First-principles data

| compound | case | method | remark | result |
|---|---|---|---|---|
| 2×1-reconstructed clean Si(001) | reaction PH3(g) → PH2* + H* (dissociative adsorption; PH2 goes to the Si atom and H to the C atom) at the two atoms of one dimer (bare Si and bare C), 2.36 nm² surface cell | RPBE//r2SCAN+rVV10 | not checked against measurements; the adsorbed state is at another site | reactant adsorption energy (negative if bound) -0.71 eV |
| (101) surface of α-cristobalite SiO2 with 4.9 fluorine atoms per square nanometer | etch step (*O)SiF3 + CF2(g) → SiF3-CF2-*O (CF2 inserting into the Si-O back bond; once the site has reacted with 2 HF), 1.63 nm² surface cell | r2SCAN+rVV10 | not checked against measurements | E_ads of the reactant (negative if bound) -0.51 eV; ΔE (separated reactants → product) -1.01 eV |
| stepped silicon (001)-(2×1) surface, nonrebonded SB edge structure, all other surface sites capped by H | reaction Ge2H6(g) → Ge2H5* + H* (dissociative adsorption) at two neighbouring atoms of a step's edge (bare Si and bare Si), 4.73 nm² surface cell | rev-vdW-DF2//r2SCAN+rVV10 | not checked against measurements | reactant adsorption energy (negative if bound) -0.54 eV; reaction energy ΔE, separated reactants → product -2.61 eV |
| hydroxylated alpha-Al2O3 (0001) surface with 15.3 bridging OH groups per square nanometre | reaction O-H* + AlMe2Cl → O-AlMeCl* + CH4 (first ligand exchange), 1.37 nm² surface cell | r2SCAN+rVV10 | not checked against measurements | reactant adsorption energy (negative if bound) -2.02 eV; E(separated products) − E(separated reactants) -2.63 eV; E(separated products, best site found) − E(separated reactants) -3.07 eV; reaction energy ΔE, separated reactants → adsorbed products (before desorption) -2.85 eV; desorption energy of the gas-phase product 0.22 eV |
| β-Si3N4(0001) terminated with 6.0 NH2/nm² and 6.0 NH/nm² | etch step (*N)2SiF2 + H(g) → (*N)SiF2• + *NH (H• breaking the Si-N back bond, from the N side; once the site has reacted with 1 HF; the site also has a dative bond to *NH2), 1.50 nm² surface cell | RPBE//r2SCAN+rVV10 | not checked against measurements | reactant adsorption energy before reaction (negative means binding) 0.22 eV; energy change of reaction from isolated reactants to product, best site found -0.69 eV |
| Cl-covered Si(001)-2×1 | reaction GeH4(g) + Cl* → H* + GeH3Cl(g) (exchange with a surface group; the two bonds swap partners) at a surface Ge atom next to Si, 2.36 nm² surface cell | ωB97M-V//r2SCAN+rVV10 | not checked against measurements | reactant adsorption energy (negative if bound) -0.16 eV; E(separated products) − E(separated reactants) -0.02 eV; reaction energy ΔE, separated reactants → adsorbed products (before desorption) -0.15 eV; desorption energy of the gas-phase product 0.13 eV |
| GaN (0001) surface, 2×2, Ga adatoms, otherwise adsorbate-free | reaction GaCl3(g) → GaCl2* + Cl* (dissociative adsorption; GaCl2 goes to the Ga adatom and Cl to the Ga rest atom) at an adatom and the nearest rest atom (bare Ga and bare Ga), 1.05 nm² surface cell | r2SCAN+rVV10 | not checked against measurements | reactant adsorption energy (negative if bound) -3.18 eV; reaction energy ΔE, separated reactants → product -3.59 eV |
| clean GaAs(001)-β2(2×4) | reaction Ga(C2H5)3(g) → Ga(C2H5)2* + C2H5* (dissociative adsorption) at the two atoms of one dimer (bare As and bare As), the dimer is a top one, 2.55 nm² cell | HSE06-D3(BJ)//r2SCAN+rVV10 | not checked against measurements | reactant adsorption energy (negative if bound) -1.10 eV; reaction energy ΔE, separated reactants → product -1.93 eV |